Simulation summary

DFT (PBEsol) run on Mg6GeO8 in Fm-3m finished: shear modulus (Hill average) = 106.4 GPa, Young's modulus (Hill average) = 256.4 GPa, elastic constant C11 = 262.0 GPa, elastic constant C12 = 86.70 GPa, elastic constant C44 = 121.1 GPa, Poisson's ratio (Hill average) = 0.205
DFT-LDA run on SnAg₃(0001) in P6₃/mmc, 7.1-Å-thick slab (remark: doubtful: the k-mesh, or the interpolation on it, may be too coarse) finished: work function = 4.76 eV
DFT (PBEsol) run on Sn₃IrMn₂Sc₃ in Amm2 finished: net magnetic moment = 0.68 μB per atom
DFT (PBEsol) run on CdInAsS in R3m finished: elastic constant C44 = 18.92 GPa, Poisson's ratio (Hill average) = 0.328, longitudinal speed of sound in a polycrystal = 4.077 km/s, transverse speed of sound in a polycrystal = 2.061 km/s, elastic Debye temperature = 230.7 K